Formula & Case & Method & Remark & Solute segregation energy from its most stable site in bulk W to the most favourable segregation site (negative for exothermic segregation) [eV] \\
\hline
C at the Σ3 (112)[1-10] coherent twin boundary in bcc W & solute coverage of 1.36 nm⁻² & DFT-PBEsol & the same calculation in r2SCAN missed its lab check & -1.67 \\